Calculated properties

1. InGaZnO4 (amorphous, quench rate = 270 K/ps), O atom (bonded to 3 Zn; to 1 In and 3 Zn without the defect; 2.92 Å from the defect) at an O vacancy holding one H (charge -1; as H on metal; the missing O was bonded to 1 In and 3 Zn; nearest metals In at 1.6 Å, In at 1.8 Å, Zn at 2.0 Å, Zn at 3.6 Å and In at 3.9 Å): DFT-r2SCAN (remark: such values missed their lab check; a learned potential made the glass; metals trap two of the electrons, and in HSE06 such forms are almost never as stable as charge +1; includes a lasting rearrangement of the glass) ¹⁷O NMR quadrupolar coupling parameter C_Q 4.71 MHz, electric-field-gradient (EFG) asymmetry η 0.65